Computed values

When a C atom (in a molecule with no bond to the surface; bonded to 2 H and 2 C; one of 2 alike) of intact adsorbed BuPO3H2 on amorphous SiO2 with 4.1 OH groups/nm² (surface coverage 0.69 nm⁻²) is calculated with HSE06 ΔSCF on r2SCAN+rVV10 geometries (remark: not checked against measurements; one small patch, and a learned potential made the glass; the surface is metastable, as it has a lower form), the core-level C 1s binding-energy shift (relative to C bonded to 2 H and 2 C in gaseous BuPO3H2, 1.52 and 1.52 Å from its heavy neighbours) is -0.73 eV.